DFT results

Within r²SCAN+rVV10, HNMe2 adsorbed on Si(100)-(2×1), with one H on each dimer atom (molecular adsorbate, areal density 0.85 nm⁻²) is found to have a shortest nonbonded H···Si distance between adsorbate H and surface Si of 3.02 Å.
Within binary-encounter-Bethe (BEB) theory on Hartree-Fock orbitals with an ωB97M-V threshold, gaseous CH2FO (name: fluoromethoxy radical) (remark: not checked against measurements) is found to have a σ_ion (total, electron impact, 15 eV) of 0.0877 Å², a σ_ion (total, electron impact, 20 eV) of 0.587 Å², a σ_ion (total, electron impact, 30 eV) of 1.97 Å², a σ_ion (total, electron impact, 50 eV) of 3.54 Å², a σ_ion (total, electron impact, 70 eV) of 4.18 Å² and a σ_ion (total, electron impact, 100 eV) of 4.44 Å².